Calculated properties

- the gas-phase dissociative ionization e⁻ + AlCl3(SMe2) → AlCl3 + Me2S⁺ + 2 e⁻: CCSD(T)//ωB97X-D3(BJ) (remark: not checked against measurements) 0 K thermochemical threshold energy 9.89 eV
- gas-phase dissociative electron attachment e⁻ + SiCl3(NEtMe) → SiCl2(NEtMe) + Cl⁻: B2GP-PLYP-D3(BJ)//ωB97X-D3(BJ) (remark: not checked against measurements) 0 K thermochemical threshold energy 1.16 eV
- gas-phase dissociative electron attachment e⁻ + Se(OMe) → Se⁻ + OCH3: ωB97M-V//ωB97X-D3(BJ) (remark: not checked against measurements) 0 K thermochemical threshold energy 0.35 eV
- the gas-phase dissociative electron attachment e⁻ + ZrEt → Zr⁻ + C2H5: CCSD(T)//ωB97X-D3(BJ) (remark: not checked against measurements; a ground state's spin is unsure; an atom's spin-orbit lowering may be too small) 0 K thermochemical threshold energy 2.08 eV
- Ni(NH2)⁻ + NH2 channel of dissociative attachment to Ni(NH2)2 in the gas phase: CCSD(T)//ωB97X-D3(BJ) (remark: not checked against measurements; a ground state's spin is unsure; an electronic state is unsure) 0 K thermochemical threshold energy 2.68 eV
- gas-phase dissociative electron attachment e⁻ + C5Me5H → C9H13⁻ (SMILES CC1=C(C)C(C)=C(C)[CH]1) + CH3, parent molecule: pentamethylcyclopentadiene: r2SCAN-D4//ωB97X-D3(BJ) (remark: not checked against measurements) 0 K thermochemical threshold energy 1.30 eV
- dissociative ionization of gaseous SrO by electron impact to give Sr + O⁺ + 2 e⁻: ωB97M-V//ωB97X-D3(BJ) (remark: not checked against measurements) 0 K thermochemical threshold energy 17.79 eV
- gas-phase dissociative electron attachment e⁻ + SnMeCl2 → SnCl2 + CH3⁻: B2GP-PLYP-D3(BJ)//ωB97X-D3(BJ) (remark: not checked against measurements) 0 K thermochemical threshold energy 0.91 eV
- gas-phase dissociative ionization e⁻ + (SiMeCl2)2 → SiMeCl2⁺ + SiMeCl2 + 2 e⁻, parent molecule: 1,1,2,2-tetrachloro-1,2-dimethyldisilane: ωB97M-V//ωB97X-D3(BJ) (remark: not checked against measurements) 0 K thermochemical threshold energy 10.58 eV
- ZrCl3⁺ + OCH2CF3⁻ channel in the electron-impact ion-pair dissociation of gas-phase ZrCl3(OCH2CF3): PBE0-D3(BJ)//ωB97X-D3(BJ) (remark: not checked against measurements) 0 K thermochemical threshold energy 10.31 eV
- gas-phase ion-pair formation e⁻ + HfCp2H2 → HfCp2H⁺ + H⁻ + e⁻: r2SCAN-D4//ωB97X-D3(BJ) (remark: not checked against measurements) 0 K thermochemical threshold energy 8.15 eV
- the gas-phase dissociative electron attachment e⁻ + SiCl3(dmae) → SiCl2(dmae)⁻ (as loosely held pieces) + Cl, dmae: 2-dimethylaminoethoxo: ωB97M-V//ωB97X-D3(BJ) (remark: not checked against measurements) 0 K thermochemical threshold energy 2.29 eV
- the gas-phase dissociative ionization e⁻ + PH(NHMe)2 → PH(NHMe)⁺ + NHMe + 2 e⁻: B2GP-PLYP-D3(BJ)//ωB97X-D3(BJ) (remark: not checked against measurements) 0 K thermochemical threshold energy 10.01 eV
- the gas-phase ion-pair formation e⁻ + SiClBrI2 → SiClBrI⁺ + I⁻ + e⁻: PBE0-D3(BJ)//ωB97X-D3(BJ) (remark: not checked against measurements) 0 K thermochemical threshold energy 7.55 eV
- OsO⁺ formation from gas-phase OsOCl (e⁻ + OsOCl → OsO⁺ + Cl + 2e⁻): CCSD(T)//ωB97X-D3(BJ) (remark: not checked against measurements; some of this molecule's thresholds have a large triples correction; a ground state's spin is unsure) 0 K thermochemical threshold energy 13.45 eV
- SbCl4⁺ formation from gas-phase SbCl5 (e⁻ + SbCl5 → SbCl4⁺ + Cl + 2e⁻): PBE0-D3(BJ)//ωB97X-D3(BJ) (remark: not checked against measurements) 0 K thermochemical threshold energy 10.60 eV